DFT results

rev-vdW-DF2 gives a neutral W monovacancy (next to 4 Mo and 4 W) in W2Mo (Cmmm, No. 65) (W-rich limit, 24-atom supercell) (remark: doubtful: it includes the strain energy of another functional's geometry) a defect formation energy of 3.44 eV. r²SCAN predicts that Sc2FeZnC (C2/m, No. 12) has a volume of 15.0 Å³ per atom. r²SCAN predicts that the (110) LaNi3Zn2 surface (Cmcm, No. 63) (thickness t = 18.4 Å) has a surface energy of 1.37 J/m². TASK gives AgCuAlGaSe4 (Pm, No. 6) a hole mass (harmonic mean over directions) of 0.490 m_e. GGA-PBEsol gives Ba2CuGe2O7 (P-421m, No. 113) a net moment of 0.08 μB per atom. HISS predicts that Y6MnSn2 (P-62m, No. 189) has a net moment of 0.02 μB per atom. HSE gives a neutral native K interstitial in KNaTeBr6 (P312, No. 149) (supercell size: 27 atoms) a computed widest gap near the Fermi level of 2.470 eV, a computed gap between filled and empty levels of 0.000 eV, a net spin moment of the cell of 1 μB and a largest spin moment on one atom of 0.144 μB. SevenNet-0+D3(BJ) (machine-learned potential) predicts that Ta3VN4 (P-6m2, No. 187) has an elastic constant C44 of 82.65 GPa, a Poisson's ratio (Hill average) of 0.329, a longitudinal speed of sound in a polycrystal of 6.162 km/s, a transverse speed of sound in a polycrystal of 3.108 km/s and an elastic Debye temperature of 476.1 K. HSE predicts that a Ge dopant on a Sb site (site 6 of 6) in InAl5Sb6 (Cm, No. 8) (site fraction 1/18) has a computed widest gap near the Fermi level of 1.370 eV and a computed gap between filled and empty levels of 0.000 eV. PBEsol+SOC gives Sc2TiMnSi2 (P-4m2, No. 115) a density of states within about 0.2 eV of the Fermi level of 0.943 states/eV per atom, a largest spin moment on one atom of 1.401 μB and a largest orbital moment on one atom, in size of 0.016 μB. mBEEF gives a neutral Sb monovacancy (site 2 of 4) in In6AlSb7 (I-4m2, No. 119) (relative to the pure elements, supercell of 28 atoms) (remark: doubtful: it includes the strain energy of another functional's geometry) a defect formation energy of 2.31 eV. TM gives the (110) ScCr2Te4 surface (C2/m, No. 12) (thickness t = 11.3 Å) a net moment of 1.00 μB per atom. r2SCAN+SOC gives a Sc dopant on a Ca site in Ca2Pd6As3 (P31m, No. 157) (site fraction 1/6) a density of states within about 0.4 eV of the Fermi level of 0.338 states/eV per atom. HSE gives Zr2Zn3 (Cmcm) (remark: doubtful: it includes the strain energy of another functional's geometry) an energy of formation of -0.26 eV per atom. optB88-vdW predicts that the (110) MgPt2Al surface (P4/mmm, No. 123) (thickness t = 4.1 Å) (remark: doubtful: it includes the strain energy of another functional's geometry) has a surface energy of 1.62 J/m². MACE-MPA-0 (machine-learned potential) predicts that SnPbHgO2Cl2 (Cm, No. 8) has a bulk modulus of 23 GPa.